DFT results

PBEsol run on ZnBa2H6 [P-3m1, No. 164], biaxially strained by +2.4% in the (0001) plane finished: atomic volume = 13.2 Å³/atom